{"compound": "dissociation of adsorbed HCHO into adsorbed CH2 and O on PF3-precovered Ir(111) (2.9 PF3 per nm²)", "system": "1.03 nm² of surface per periodic cell", "method": "RPBE//rev-vdW-DF2", "remark": "an adsorbed state may be short-lived", "reverse reaction barrier with respect to separately adsorbed products [eV]": 1.13}
{"compound": "the reaction CH3CH2OH* → CH3CH2O* + H* on Ru(0001) precovered with 2.9 CH2CHCH2 per nm²", "system": "1.02 nm² cell", "method": "RPBE//rev-vdW-DF2", "reverse reaction barrier with respect to separately adsorbed products [eV]": 1.04}
{"compound": "decomposition of SiH3CH3* to SiH2CH3* + H* on Ru/Si-terminated RuSi(110) in the CsCl structure type, preloaded with 7.2 Cl/nm²", "system": "0.97 nm² of surface per periodic cell", "method": "RPBE//rev-vdW-DF2", "remark": "the surface itself rearranges; the layer rearranges into a higher form than its reference, and a lower one may exist", "reverse reaction barrier with respect to separately adsorbed products [eV]": 0.36, "ETS relative to the gas-phase reactant [eV]": 0.72, "ΔEa,app (covered − clean), with gas-phase reference states [eV]": 1.20}
{"compound": "CO* decomposition to C* and O* over chlorine-covered Mo(110) (8.9 Cl adatoms per nm²)", "system": "1.12 nm² of surface per periodic cell", "method": "RPBE//rev-vdW-DF2", "remark": "the surface itself rearranges; the layer rearranges into a higher form than its reference, and a lower one may exist; the barrier may be too high, as the path starts above the reactants' lowest state", "reverse reaction barrier with respect to separately adsorbed products [eV]": 2.73}
{"compound": "Si3H8* scission to SiH3SiH2SiH2* + H* over Ni-terminated δ-phase Ni2Si (100) (lattice axes b < a < c) carrying 5.7 preadsorbed CO per nm²", "system": "1.05 nm² of surface per periodic cell", "method": "RPBE//rev-vdW-DF2", "remark": "the layer rearranges into a higher form than its reference, and a lower one may exist", "reverse reaction barrier with respect to separately adsorbed products [eV]": 0.29, "ETS relative to the gas-phase reactant [eV]": -0.06, "ΔEa,app (covered − clean), with gas-phase reference states [eV]": 2.13}
{"compound": "H transfer to the surface (H2O* → OH* + H*) on the Si-terminated (112) slab of tetragonal WSi2 with a preadsorbed O layer of 14.5 atoms nm⁻²", "system": "1.24 nm² of surface per periodic cell", "method": "r2SCAN+rVV10//rev-vdW-DF2", "remark": "the same calculation in rev-vdW-DF2 missed its lab check on clean surfaces' barriers; the surface itself rearranges; the layer rearranges into a lower form than its reference; the layer rearranges into a higher form than its reference, and a lower one may exist; the layer has a lower arrangement that the search missed; may include a further rebuilding of the surface; only an estimate, as no saddle converged", "reverse reaction barrier with respect to separately adsorbed products [eV]": 2.46}
{"compound": "splitting of SiH3SiH2* into SiH3* and SiH2* on the silicon-terminated (110) face of Mo3Si already carrying 4.4 adsorbed chlorine atoms per square nanometer", "system": "1.35 nm² of surface per periodic cell", "method": "rev-vdW-DF2", "remark": "this method missed its lab check on clean surfaces' barriers", "reverse reaction barrier with respect to separately adsorbed products [eV]": 0.87, "ΔEa,app (covered − clean), with gas-phase reference states [eV]": -0.15}
{"compound": "the reaction Si2H6* → SiH3SiH2* + H* on Ni/Si-terminated NiSi(111) precovered with 1.9 Me-amd per nm²", "system": "1.54 nm² cell, Me-amd: N,N'-dimethylacetamidinate", "method": "RPBE//rev-vdW-DF2", "remark": "the layer rearranges into a higher form than its reference, and a lower one may exist; the search may have missed a lower arrangement of the layer; getting through the layer probably has a higher barrier", "reverse reaction barrier with respect to separately adsorbed products [eV]": 2.10, "ETS relative to the gas-phase reactant [eV]": 1.00}
{"compound": "the reaction SiH3CH3* → SiH2CH3* + H* on Co/Si-terminated CoSi(100) precovered with 6.8 CH3 per nm²", "system": "1.17 nm² cell", "method": "RPBE//rev-vdW-DF2", "remark": "the layer rearranges into a higher form than its reference, and a lower one may exist", "reverse reaction barrier with respect to separately adsorbed products [eV]": 0.43, "ΔEa,app (covered − clean), with gas-phase reference states [eV]": 1.19}
{"compound": "reaction SiH2Cl2* → SiH2Cl* + Cl* on Si-terminated IrSi(011) (axes b < a < c) precovered with 4.4 PF3 per nm²", "system": "1.57 nm² of surface per periodic cell", "method": "RPBE//rev-vdW-DF2", "reverse reaction barrier with respect to separately adsorbed products [eV]": 1.27, "ETS relative to the gas-phase reactant [eV]": 2.17}
{"compound": "decomposition of SiH3CH3* to SiH2CH3* + H* over silicon-terminated NbSi2(10-12) with preadsorbed bromine (6.5 atoms/nm²)", "system": "1.53 nm² of surface per periodic cell", "method": "RPBE//rev-vdW-DF2", "remark": "the surface itself rearranges", "reverse reaction barrier with respect to separately adsorbed products [eV]": 0.69, "ETS relative to the gas-phase reactant [eV]": 1.40}
{"compound": "CH2* dissociation to CH* + H* over Si-precovered, Si-terminated TaSi2(10-12) (15.7 adatoms/nm²)", "system": "1.53 nm² of surface per periodic cell", "method": "r2SCAN+rVV10//rev-vdW-DF2", "remark": "the same calculation in rev-vdW-DF2 missed its lab check on clean surfaces' barriers; the surface itself rearranges; the layer rearranges into a higher form than its reference, and a lower one may exist; an adsorbed state may be short-lived; the layer has a lower arrangement that the search missed; the barrier may be too high, as the path starts above the reactants' lowest state; the layer is metastable; only an estimate, as no saddle converged", "reverse reaction barrier with respect to separately adsorbed products [eV]": 1.63}